[r²SCAN+rVV10] amorphous Si42C10O64 cell representing H-free SiOC with 9 at.% C, reaction Si-C + HCl → Si-Cl + H-C of one molecule with one Si-C bond, one 1.88-Å bond, selected as giving a low product energy, whose attacked Si carries 3 O and 1 C and whose leaving C carries 4 Si, set at 108°, 110° and 128° to the bond (remark: the glass is a bond-switching model; other bonds change too; the highest of 2 saddles): transition-state ΔZPE with respect to the free molecule and the bare glass = -0.02 eV
[r²SCAN+rVV10] a-Al2SiO5, reaction Si-O + HCl → Si-Cl + H-O of one molecule with one Si-O bond, one typical bond, r = 1.61 Å, θ(Si–O–Si) = 144°, nearest neighbors of attacked Si: 4 O, of leaving O: 2 Si (remark: a learned potential made the glass; other bonds change too; rough, as the saddle's unstable mode wasn't resolved; includes a lasting rearrangement of the glass): transition-state ΔZPE with respect to the free molecule and the bare glass = 0.13 eV
[r²SCAN+rVV10] low-density a-SiO2, reaction Si-O + HCl → Si-Cl + H-O of one molecule with one Si-O bond, attack on Si bonded to 4 O, cleaving one 1.64 Å bond to O that bridges 2 Si at 134°, site chosen for low product energy (remark: the glass is a bond-switching model; rough, as the saddle's unstable mode wasn't resolved): transition-state ΔZPE with respect to the free molecule and the bare glass = 0.09 eV
[r²SCAN+rVV10] borosilicate glass with four B to 15 Si (modelled as Si30B8O72), reaction B-O + HCl → B-Cl + H-O of one molecule with one B-O bond, at one 1.36 Å bond picked as typical, with the attacked B bonded to 3 O, and the leaving O to 1 B and 1 Si at an angle of 149° to the bond (remark: the glass is a bond-switching model; the attacked bond doesn't fully break): transition-state ΔZPE with respect to the free molecule and the bare glass = 0.02 eV, ZPVE contribution to the reaction energy ΔEr (w.r.t. the gas-phase reactant and guest-free glass) = 0.12 eV
[r²SCAN+rVV10] BPSG with an atomic ratio B:P:Si = 3:2:14 (modeled as Si28B6P4O75), reaction Si-O + HBr → Si-Br + H-O of one molecule with one Si-O bond, single site chosen for a low-energy product: bond length 1.6 Å, Si under attack bound to 4 O, departing O bound to 1 B and 1 Si with a bond angle of 140° (remark: the glass is a bond-switching model; rough, as the saddle's unstable mode wasn't resolved): transition-state ΔZPE with respect to the free molecule and the bare glass = 0.12 eV